Formula, Space group, Theory, Result
NiGeTeO6, No. 149, r2SCAN+U, crystallographic density D_x 6.18 g cm⁻³; E_compound − E_competing phases 19 meV atom⁻¹
Fm-3m TaC(100) on P-3m1 HfSe2(0001), -, r2SCAN+rVV10, closest atomic contact across the interface 2.84 Å; interface dipole barrier -1.33 eV
"P4/nmm ZrSiSe(001)/P63/mmc Zr(0001) interface, fit 3", -, r2SCAN+rVV10, work of separation 2.26 J/m2; closest atomic contact across the interface 2.54 Å; contact potential difference V_CPD 0.566 eV
I4/mcm Ba3SiO5(001)/P21/c TaON(100) interface, -, r2SCAN+rVV10, work of separation 1.56 J/m2; closest atomic contact across the interface 1.86 Å; interface dipole barrier -4.16 eV